Computed values

## hexagonal CMgTi2 in P63/mmc, No. 194
PBEsol results
D_calc: 3.62 g/cm^3
energy above the convex hull of competing phases: 31 meV atom⁻¹
density of states at the Fermi level: 0.76 per eV per atom

## rhombohedral MgO3Ti4 in R-3m, No. 166
r2SCAN results
D_calc: 4.80 g/cm^3
cohesive energy: 5.82 eV per atom
density of states at the Fermi level: 0.271 per eV per atom

## HgAsO3 in P-31m
r2SCAN+rVV10 results
D_calc: 6.91 g/cm^3
energy above the convex hull of competing phases: -8 meV atom⁻¹
cohesive energy: 3.56 eV per atom

## triclinic AlGe2K3Na2S8 in P1, No. 1
r2SCAN results
D_calc: 2.20 g/cm^3
energy above the convex hull of competing phases: 53 meV atom⁻¹
cohesive energy: 3.60 eV per atom

## Mg2SeS in R-3m
r2SCAN+rVV10 results
D_calc: 3.51 g/cm^3
energy above the convex hull of competing phases: 13 meV atom⁻¹
cohesive energy: 3.93 eV per atom

## layered alpha-AlLiO2
r2SCAN results
D_calc: 3.42 g/cm^3
energy above the convex hull of competing phases: -83 meV atom⁻¹
cohesive energy: 5.68 eV per atom
experiment: density 3.4 g/cm³ (α, theoretical density)

## orthorhombic CrGe2Ta4V5 in Amm2, No. 38
r2SCAN results
D_calc: 11.02 g/cm^3
cohesive energy: 5.81 eV per atom
density of states at the Fermi level: 0.94 per eV per atom

## orthorhombic As2Ba2Zn in Ibam, No. 72
r2SCAN results
D_calc: 5.29 g/cm^3
energy above the convex hull of competing phases: -64 meV atom⁻¹
cohesive energy: 3.42 eV per atom

## cubic Bi2Ir2O7 in Fd-3m, No. 227
r2SCAN results
D_calc: 11.01 g/cm^3
cohesive energy: 4.63 eV per atom
density of states at the Fermi level: 0.366 per eV per atom

## cubic Pr3SrTe4 in Pm-3m, No. 221
r2SCAN results
D_calc: 6.27 g/cm^3
energy above the convex hull of competing phases: 26 meV atom⁻¹
density of states at the Fermi level: 0.50 per eV per atom

## Ba2SiP4 in I-42d
r2SCAN+rVV10 results
D_calc: 3.93 g/cm^3
energy above the convex hull of competing phases: -24 meV atom⁻¹
cohesive energy: 4.32 eV per atom

## ZnPtO2 in P42/mmc
r2SCAN results
D_calc: 9.77 g/cm^3
energy above the convex hull of competing phases: 98 meV atom⁻¹
cohesive energy: 4.16 eV per atom